[GGA-PBEsol] Co₃Rh₃Pt₂ (space group Pmm2, no. 25): net spin moment = 1.03 μB/atom
[HISS] Fe5CoRh2 (space group I4/mmm), -0.75% biaxial strain in the (001) plane: net spin moment = 2.41 μB/atom
[GGA-PBEsol] Cs₂KTiF₆ (space group Fm3̄m, no. 225), -2.25% isotropic strain within the (111) plane: net spin moment = 0.10 μB/atom
[GGA-PBEsol] Co₂Ni (space group Pnma, no. 62): net spin moment = 1.28 μB/atom